With r²SCAN+rVV10, we obtain for AgCuHgSnTe4(112) (space group I-4, #82) (Te termination above 3 Te and, on the other side, AgCuHgSn termination above 3 Te) a mean surface energy of 0.44 J/m² and a mean tensile surface stress averaged over directions of 0.4 N/m.
Calculations on substitutional Li on the Zn site in MgZnSe2 (space group I-42d, #122) with r²SCAN+rVV10 with HSE06 band edges (remark: further charges may be stable) yield a zero phonon line (electron capture at charge 0) of 2.45 eV, a relaxation energy (electron capture at charge 0) of 0.60 eV, a mean phonon energy (electron capture at charge 0) of 28 meV, a lower bound on the Huang Rhys factor (electron capture at charge 0) of 21.9, a classical barrier to nonradiative capture (electron capture at charge 0) of 1.42 eV and an emission peak if radiative (electron capture at charge 0) of 1.85 eV.
Calculations on a random alloy of BaZr0.5Bi0.5O3 (space group Pm-3m) with r²SCAN yield a mean nearest neighbour distances (Zr–O) of 2.11 Å and a mean nearest neighbour distances (Bi–O) of 2.20 Å.
Calculations on SmEr3S6(001) (space group P21/m, #11) (S termination above Er, from the bulk band edges) with HSE06 (remark: 4f levels left out) yield an ionization energy of 5.53 eV.
With r²SCAN, we obtain for La3FeO7(101) (space group Cmcm, #63) (a half-occupied layer of O termination above O and O) a tensile surface stress averaged over directions of 0.4 N/m.
With r²SCAN+rVV10, we obtain for a chemically disordered alloy of Pb0.489Mg0.511Se (space group Fm-3m, #225) a mixing energy of 63.1 meV/atom, an interaction parameter of 0.505 eV per shared site, a density of 6.47 g/cm³ and a volume above Vegard's law of 2.0 %.
With HSE06, we obtain for strontium peroxide(110) (space group C2/c, #15) (O termination above Sr, from the bulk band edges) an ionization energy of 5.67 eV.
With r²SCAN, we obtain for willemite (zinc silicate) a formation energy of -2.26 eV per atom. In the lab, Zn2SiO4 (R-3) shows a formation enthalpy of -1636.7 kJ/mol (298 K).
With r²SCAN+U+rVV10, we obtain for TiOI (space group Pmmn, #59) a volume of 21.6 Å³ per atom.
With r²SCAN with HSE06 band edges, we obtain for Zn vacancy in clinopyroxene CaZnGe2O6 (space group C2/c) (in the growth that favours it most) a formation energy with Fermi level in mid gap of 3.37 eV.
Calculations on Ge on La's site next to Si on La's site in hexagonal La2O3 (space group P-3m1) with r²SCAN yield a binding energy (positive if they attract) (Ge_La(+1) + Si_La(+1) → Ge_La–Si_La(+2)) of -0.10 eV, a binding energy (positive if they attract) (Ge_La(-1) + Si_La(+1) → Ge_La–Si_La(0)) of 0.68 eV and a binding energy (positive if they attract) (Ge_La(-3) + Si_La(+1) → Ge_La–Si_La(-2)) of 0.64 eV.
Calculations on substitutional N on the Sb site in half-Heusler ZrRhSb (under the most favorable growth conditions for the defect) with r²SCAN with HSE06 band edges yield a formation energy with Fermi level in mid gap of 5.72 eV.
Calculations on a vacant O site in strontium orthostannate (space group Cmce, #64) (8f site at (0, 0.16, 0.05), most favorable growth conditions for the defect) with r²SCAN with HSE06 band edges (remark: further charges may be stable) yield a formation energy with Fermi level in mid gap of 0.30 eV.
Calculations on interstitial Ni diffusion in bixbyite indium(III) oxide (+2 charge state, unpaired electrons: 2) with HSE06 (remark: this method missed its lab check) yield a migration barrier (in all three dimensions) of 1.24 eV.
With r²SCAN, we obtain for Ba3Co(CN)3(11-20) (space group P63/m, #176) (N termination above Ba, CN and Ba, from the bulk band edges) an ionization energy of 1.93 eV.
With HSE06, we obtain for Si on Zn's site in wurtzite ZnO (space group P63mc) (remark: further charges may be stable) a transition level above valence band (+2/+1) of 2.40 eV, a transition level below conduction band (+2/+1) of 0.13 eV and a transition level below conduction band (+1/0) of 0.03 eV.
With HSE06, we obtain for substitutional B on the C site in Si2(CN2)N2 (space group Aea2, #41) (remark: further charges may be stable) an emission width at 300 K (electron capture at charge 0) of 0.65 eV.
With r²SCAN+rVV10 with HSE06 band edges, we obtain for substitutional N on the Se site in 3R-molybdenum diselenide (Wyck. 3a, frac. coords. 0 0 0.25, most defect-favoring growth limit) a formation energy with Fermi level at valence band top (charge 0) of 1.63 eV and a formation energy with Fermi level at valence band top (charge -1) of 1.78 eV.
With r²SCAN, we obtain for URhGa5(001) (space group P4/mmm, #123) (a half-occupied layer of Rh termination above 2 Ga) a tensile surface stress averaged over directions of -0.3 N/m.
Calculations on a Bi self-interstitial in tetragonal scheelite BVO with HSE06 yield a transition level above valence band (+3/+2) of 2.31 eV, a transition level below conduction band (+3/+2) of 0.98 eV, a transition level above valence band (+2/+1) of 3.20 eV and a transition level below conduction band (+2/+1) of 0.09 eV.
Calculations on a Mg self-interstitial in BaMgTe2 (space group Pnma, #62) (under the most favorable growth conditions for the defect) with r²SCAN+rVV10 with HSE06 band edges (remark: further charges may be stable) yield a formation energy with Fermi level at valence band top (charge +2) of -1.37 eV.
With HSE06, we obtain for the (010) surface of HgZn3S4 (space group Pmn21) (ending in Zn2S2 over S, from the bulk band edges) an ionization energy of 6.62 eV.
With r²SCAN, we obtain for CuAlGeS4(001) (space group I-4, #82) (a half-occupied layer of Ge termination above 2 S, from the bulk band edges) an electron affinity of 3.65 eV.
Calculations on a random alloy of Mn5Si0.75Ge2.25 (space group P63/mcm) with r²SCAN yield a mixing energy of 4.6 meV/atom, an interaction parameter of 0.065 eV per shared site, a net spin moment of 1.86 μB/atom, a density of 7.00 g/cm³ and a volume above Vegard's law of -0.2 %.
Calculations on interstitial Tb in TbHo3S6 (space group P21/m) with r²SCAN with HSE06 band edges (remark: further charges may be stable; 4f levels left out) yield a transition level above valence band (+3/+2) of 1.55 eV, a transition level below conduction band (+3/+2) of 0.34 eV, a transition level above valence band (+2/+1) of 1.73 eV, a transition level below conduction band (+2/+1) of 0.16 eV, a transition level above valence band (+1/0) of 1.86 eV and a transition level below conduction band (+1/0) of 0.04 eV.
With r²SCAN, we obtain for the (101) surface of TaNb5Sb2 (space group P-4m2) (ending in 2 Sb over 2 Nb) a work function of 4.39 eV.
With r²SCAN+rVV10 with HSE06 band edges, we obtain for substitutional Er on the In site in ZB indium arsenide (under the most favorable growth conditions for the defect) a formation energy with Fermi level at valence band top (charge 0) of 1.64 eV.
Calculations on Cr3CAs(100) (space group Cmcm, #63) (Cr3CAs termination above Cr3CAs) with r²SCAN yield a surface energy of 1.80 J/m².
Calculations on CuCd2InS4(001) (space group I-42m, #121) (a half-occupied layer of Cd termination above 2 S) with r²SCAN yield an outer atoms move out from slab middle (Cd) of -1.16 Å.
With r²SCAN+rVV10 with HSE06 band edges, we obtain for the H interstitial in O1-nickel dioxide (remark: further charges may be stable) a transition level above valence band (+1/0) of 2.08 eV and a transition level below conduction band (+1/0) of 0.40 eV.
With r²SCAN, we obtain for YMgGa(10-10) (space group P-62m, #189) (Y termination above Ga) an outer atoms move out from slab middle (Y) of -0.14 Å.
With r²SCAN, we obtain for Ba3Gd2O7(101) (space group I4/mmm, #139) (Ba termination above O) a work function of 3.21 eV.